First-principles data

| Crystal | Symmetry | Case | Method | Remark | m$_e$* [m0] |
|---|---|---|---|---|---|
| Ba1 Se2 Te1 | P$\bar{4}$2$_1$m | - | r2SCAN+D4 | - | 0.64 |
| Ba1 Bi1 Na1 O6 Ti1 | F$\bar{4}$3m | biaxially strained by -0.5% in the (001) plane | DFT-HSE06 | doubtful | 0.35 |
| vacancy-ordered double perovskite Rb$_2$SeBr$_6$ | - | under an applied pressure of 4 GPa | PBEsol+D3 | - | 0.25 |
| YSc4InN6 | P2/m | - | DFT-PBEsol | - | 0.24 |